DFT results

bare W(110), surface W atom (bonded to 10 W, and to F and W of the adsorbate; level with the adsorbate-free surface's top heavy atom; one of 2 alike) beside the adsorbed product of the step WF6 → WF5* + F*, coverage 0.88 per nm² / r2SCAN on r2SCAN+rVV10 geometries (remark: the product may have lower forms) / ground-state QTAIM charge of W 0.21 e / final-state Bader charge of W, including the core-hole charge -0.40 e
bare Cu(111), reaction Ru(EtCp)2 → Ru(EtCp)* + EtCp* (Ru(EtCp)2 = bis(ethylcyclopentadienyl)ruthenium) at a full inhibitor layer of 3-hexyne (bound by hexyne → C6H9* + ½ H2; 2.7 per nm²), 1.48 nm² cell, gas at 10 Pa / transition-state theory on optB88-vdW//r2SCAN+rVV10 (remark: not checked against measurements; a surface atom is drawn up, over an unknown barrier; from a constrained structure, not a true saddle; the final products' energy is unknown; with estimated vibrations) / log10 of the site-normalised net rate (s⁻¹) at 150 °C, parallel reactions not considered -29.9 / log10 of the site-normalised net rate (s⁻¹) at 250 °C, parallel reactions not considered -24.3 / log10 of the site-normalised net rate (s⁻¹) at 350 °C, parallel reactions not considered -20.4
AlCl₃ on an initially clean (110) surface of NiAl, undissociated, 1.08 molecules/nm² / rev-vdW-DF2 (remark: the same calculation in r2SCAN+rVV10 missed its lab check; counts from the monomer, though the vapour can be largely dimers) / adsorption energy (negative if bound) -1.69 eV
dissociation of gaseous PdBr into Pd and Br atoms / PBE0-D3(BJ)//ωB97X-D3(BJ) (remark: not checked against measurements; includes a large, rough spin-orbit shift) / ΔE$_{diss}$(0 K) 2.54 eV
gas-phase dissociation SiMe2F(NHSiMe3) → SiMe2(NHSiMe3) + F / r2SCAN-D4//ωB97X-D3(BJ) (remark: not checked against measurements) / ΔE$_{diss}$(0 K) 6.78 eV
gas-phase reaction Si2H6 → SiH3SiH2 + H / a collision-limit estimate on ωB97M(2)//PBE0-D3(BJ) with Lindemann falloff (remark: not checked against measurements) / lg(k$_{upper}$ / s⁻¹) at 300 °C, 100 Pa of N$_2$ -16.5
a-InGaO (In:Ga = 3:1), In atom (bonded to 5 O and 1 H; to 5 O without the defect; 2.04 Å from the defect) at interstitial H (charge -1; as H on metal; nearest metals In at 1.9 Å, In at 2.0 Å, Ga at 2.8 Å, Ga at 3.2 Å and In at 3.4 Å) / LAK on r2SCAN geometries (remark: such values missed their lab check, which had only other elements; a learned potential made the glass; usually not the lowest form at this charge) / indium-115 quadrupolar coupling C_Q -163 MHz
SiOₓ glass (x = 1.75, simulated as Si$_{40}$O$_{70}$), reaction Si-O + HF → Si-F + H-O of one molecule with one Si-O bond, one selected typical bond of 1.63 Å, first shell of 3 O and 1 Si around the attacked Si and 2 Si around the departing O, whose bond angle is 147° / r2SCAN+rVV10 (remark: the glass is a bond-switching model) / ΔE$_{ZPE}$ (free gas + empty glass → pre-reactive complex) 0.07 eV
β-Si3N4(0001) with 6.0 OH and 6.0 NH per nm², ordered monolayer of the silanetriol C12H28O3Si (O-H* + R-Si(OH)3 → O-Si(OH)2R* + H2O, R = dodecyl), 4 molecules per nm², 2 per cell / r2SCAN+rVV10 on rev-vdW-DF2 geometries (remark: not checked against measurements; the silanes aren't cross-linked) / average reaction energy per adsorbate (uncoated surface and gas as reference, negative = favourable) -1.24 eV
gaseous IO2, name: iodine dioxide / binary-encounter-Bethe (BEB) theory on Hartree-Fock orbitals with an ωB97M-V threshold (remark: not checked against measurements; its ionization threshold is unsure) / total ionization cross section at an incident electron energy of 100 eV 6.54 Å² / total ionization cross section at an incident electron energy of 200 eV 5.44 Å² / total ionization cross section at an incident electron energy of 500 eV 3.32 Å² / total ionization cross section at an incident electron energy of 1000 eV 2.04 Å²
amorphous Al2O3 with 7.2 OH per nm², reaction O-H* + APTES → O-Si(OEt)2(C3H8N)* + EtOH (APTES = (3-aminopropyl)triethoxysilane), 1.11 nm² cell / optB88-vdW//r2SCAN+rVV10 (remark: not checked against measurements; one patch of a glass that a learned potential made; the slab has a lower form) / reaction energy before product desorption, relative to the separated reactants -2.97 eV / reaction energy including product desorption, relative to the separated reactants -1.83 eV / reaction energy including product desorption, relative to the separated reactants, with the surface annealed -2.10 eV / by-product desorption energy 1.14 eV
Ga-doped rocksalt Al$_{0.75}$Sc$_{0.25}$N with 8.33% of the cation sites substituted, relaxed lattice parameters and positions (zero stress), one Al$_{32}$Sc$_{12}$Ga$_4$N$_{48}$ SQS, no configurational averaging / r2SCAN meta-GGA / lattice parameter a 4.189 Å